{"compound": "FeCo₂Sn", "space_group": "P4/mmm", "system": "+0.8% isotropic strain within the (001) plane", "method": "PBEsol+SOC", "calculated E_g [eV]": 0.0}
{"compound": "In₂Al₄As₃Bi₃", "space_group": "P3m1", "system": "constrained to the In₂Al₄As₃Sb₃ lattice", "method": "r2SCANh", "remark": "doubtful: the k-mesh, or the interpolation on it, may be too coarse", "calculated E_g [eV]": 0.3}
{"compound": "MgY3Sn2", "space_group": "P4/mmm", "method": "HSE", "calculated E_g [eV]": 0.0}
{"compound": "ordered Cd₀.₅Zn₀.₅Se₀.₅Te₀.₅", "space_group": "R3m", "system": "constrained to the MgZnSeTe lattice", "method": "WC", "calculated E_g [eV]": 0.0}